DFT results

ZnHgCd2Te4 in Pm / Stillinger-Weber (force field) / lowest optical phonon frequency at Γ (imaginary shown as negative): 47.62 cm⁻¹
LaGdO3 in P63/mmc / MACE-MPA-0 (machine-learned potential) / lowest optical phonon frequency at Γ (imaginary shown as negative): -96.97 cm⁻¹